First-principles data

Ag1 Ga1 S2 (space group P3m1, no. 156) / GGA-PBEsol / computed smallest direct gap 1.069 eV; vs experimental value: Ag1 Ga1 S2 (I-42d): band gap = 2.6 eV
Hf3 Si1 Sn1 (space group Cmmm, no. 65) / GGA-PBEsol / density 11.57 g/cm³ / mean distance to the nearest neighbour 2.726 Å / lattice constant a 10.33 Å / lattice constant b 10.36 Å / lattice constant c 3.660 Å / mean distance from the Hf site to its first shell of neighbours 3.048 Å
MnMoIr6 (space group P-6m2), spins up-up-down / GGA-PBEsol / mean distance to the nearest neighbour 2.674 Å
Ge2 Se1 Te1 (space group Pmn2₁, no. 31), ε_biax = +1.2% in the (010) plane / GW (G0W0@HSE06) / computed band gap 1.1 eV
C4 Cl4 S3 (space group P1̄, no. 2), ε_biax = -0.75% in the (001) plane / HSE06+D3 / computed band gap 3.2 eV
Cd1 Pb1 Rb2 Te4 (space group I4̄2m, no. 121) / HSE / computed band gap 0.9 eV
Pr2O2Se (space group P-3m1), on the lattice of Pr2O2S / HSE / largest spin moment on one atom 1.875 μB
Cu5 Pd2 (space group C2/c, no. 15) / r²SCAN / volume 13 Å³/atom
CrRh2 (space group I4/mmm) / HSE (remark: without LO-TO splitting) / highest zone-center phonon frequency 301 cm-1
Br1 Cs1 I6 (space group R3̄m, no. 166) / HSE / computed band gap 1.7 eV
Mn1 Sb2 Tb1 (space group P4/nmm, no. 129), ε_biax = +2.4% in the (001) plane, all other strains zero / PET-OMat-S (machine-learned potential) / energy relative to the unstrained cell 12.59 meV/atom / mean in-plane stress, positive in tension 3.267 GPa
Bi4 La3 Li3 (space group I4̄3d, no. 220) / r²SCAN / density 7.852 g/cm³ / mean distance to the nearest neighbour 2.921 Å / lattice constant a 10.25 Å / mean distance from the Li site to its 8 nearest neighbours 2.984 Å
Cu1 In1 Sn6 (space group R3̄, no. 148) / optB88-vdW / density of states within about 0.2 eV of the Fermi level 0.491 states/eV per atom
Al4 Ga2 Ni1 Y1 (space group R3̄m, no. 166) / r²SCAN / volume 19 Å³/atom
Ag7 Pb3 (space group C2/m, no. 12), pressure: 7.5 GPa / r²SCAN / density of states within about 0.2 eV of the Fermi level 0.283 states/eV per atom
Cs1 Fe1 Sb1 (space group P4/nmm, no. 129), pressure: 8 GPa / OFR2 / volume 24 Å³/atom